Calculated properties

At the DFT (r2SCAN) level, Zr4Co3In16 (P4/mmm) shows an In 5p orbital occupancy per atom of 2.1 and a barycentre of the filled part of the In 5p band referenced to the Fermi energy of -3.86 eV. According to DFT (r2SCAN), Sc4Ni2RhGa (R-3m) has a Sc 3d orbital occupancy per atom of 1.9, a barycentre of the filled part of the Sc 3d band referenced to the Fermi energy of -2.19 eV, a Ni 3d orbital occupancy per atom of 8.9, a barycentre of the filled part of the Ni 3d band referenced to the Fermi energy of -1.98 eV, a Rh 4d orbital occupancy per atom of 8.4 and a barycentre of the filled part of the Rh 4d band referenced to the Fermi energy of -2.93 eV.